Crystal, Symmetry, Case, Theory, Result
Y2Pt6P, C2/m, "neutral platinum self-interstitial, 36-atom supercell", optB88-vdW, density of electronic states g(E) within roughly 0.4 eV on either side of the Fermi level 0.398 states/eV per atom
BaIrSO, P21/m, -, HISS, computed energy band gap 0.00 eV
Mn2AsSb(11-20) surface, P-6m2, d_slab = 3.7 Å, DFT (PBEsol), vacuum work function 4.60 eV
Zn2IrPd5, Cmmm, -, BEEF-vdW, density of electronic states g(E) within roughly 0.4 eV on either side of the Fermi level 0.892 states/eV per atom